Calculated properties

Calculations on the (010) surface of Fe3Si4 (C2/m) (7.2 Å film) with r²SCAN+rVV10 yield a surface energy σ of 2.10 J/m2.
Calculations on tetragonal MgSr₂S₂I₂ (I4/mmm, no. 139) with HSE06 yield an E_form of -1.88 eV/atom.
Calculations on the C_Si⁰ defect (site 1 of 6) in monoclinic NbSi₃C₄ (Pm, no. 6) (32-atom cell, from the pure elements) with PET-MAD-S 1.6 (machine-learned potential) yield a formation energy E_f of 4.87 eV.
Calculations on hexagonal Sc₃O (P6₃22, no. 182) with HSE12s yield a calculated band-gap energy of 0.00 eV.